Simulation summary

CuS (space group Fm-3m)
functional: PBEsol
density: 5.714 g/cm³
average nearest-neighbor distance ⟨dNN⟩: 2.404 Å
lattice constant a: 4.808 Å
avg. NN distance at the S site (6 neighbors): 2.404 Å
experimental value: CuS (hexagonal, P63/mmc): density 4.6 g/cm³ (298 K)

A15 V3Pt, uniaxial strain ∥ [001]: +1%
functional: PBE
density: 10.32 g/cm³
average nearest-neighbor distance ⟨dNN⟩: 2.474 Å
shortest V–X distance (X in the first shell): 2.391 Å
d_max from V to its first coordination shell: 2.967 Å
average lateral strain: -0.234 %

CuAu-I ordered In0.5Ga0.5As
functional: PBE
density: 5.213 g/cm³
average nearest-neighbor distance ⟨dNN⟩: 2.554 Å
lattice constant a: 4.213 Å
c: 6.000 Å
avg. NN distance at the As site (4 neighbors): 2.588 Å

tausonite (SrTiO3), (001)-plane biaxial strain: +3%
functional: PBEsol
density: 4.936 g/cm³
average nearest-neighbor distance ⟨dNN⟩: 2.124 Å
shortest Ti–X distance (X in the first shell): 1.917 Å
d_max from Ti to its first coordination shell: 2.006 Å
out-of-plane strain normal to (001): -1.600 %
experimental value: unstrained SrTiO3 (Pm-3m): density 5.13 g/cm³ (specific gravity)